Computed values

HoMoB4 (Pbam), B vacancy, site 4h at 0.21 0.81 0.5 by HSE (remark: 4f levels left out) -> (0/+1) defect level above the top of the valence band 0.19 eV, (0/+1) defect level below the bottom of the conduction band 0.32 eV
orthorhombic Cu8SiSe6, P substitutional on Si (PSi) by DD-RSH-CAM (remark: By its imaginary polar vibration the perfect crystal would distort at 0 K, and these numbers are for the undistorted form) -> (0/+1) defect level above the top of the valence band 1.42 eV, (0/+1) defect level below the bottom of the conduction band 0.16 eV